Within r2SCAN, Ag2Na5Tl5 in R-3m (remark: with spin-orbit coupling) is found to have a signed distance to the hull of all other phases (positive above) of 55 meV atom⁻¹.
ordered Mg0.5Cd0.5Ag3 in Pmm2 was studied in r2SCAN, where its signed distance to the hull of all other phases (positive above) equals 3 meV atom⁻¹.
Bi4CaO9 in P2/c was studied in HSE06 (remark: with spin-orbit coupling), where its signed distance to the hull of all other phases (positive above) equals 58 meV atom⁻¹.
Within r2SCAN, BiSnSbO6 in P312 (remark: with spin-orbit coupling) is found to have a signed distance to the hull of all other phases (positive above) of 38 meV atom⁻¹.
Cu2HgS3SnTe in Cm was studied in HSE06 (remark: with spin-orbit coupling), where its signed distance to the hull of all other phases (positive above) equals 52 meV atom⁻¹.
cubic GeTe in Fm-3m was studied in r2SCAN+rVV10 (remark: with spin-orbit coupling), where its signed distance to the hull of all other phases (positive above) equals 52 meV atom⁻¹.
AsBi3Ga4 in P-43m was studied in r2SCAN+rVV10 (remark: with spin-orbit coupling), where its signed distance to the hull of all other phases (positive above) equals 67 meV atom⁻¹.
MgO6Pb2U in P21/c was studied in r2SCAN (remark: with spin-orbit coupling), where its signed distance to the hull of all other phases (positive above) equals 41 meV atom⁻¹.